Formula & Space group & Theory & Result \\
\hline
Ti8Fe3Ag & P4/mmm & LDA & formation energy -0.28 eV/atom \\
In2S2Se & R-3m & r2SCAN+D3(BJ) & elastic constant C13 16.52 GPa; elastic constant C33 37.83 GPa; elastic constant C44 13.68 GPa; Poisson's ratio (Hill average) 0.257 \\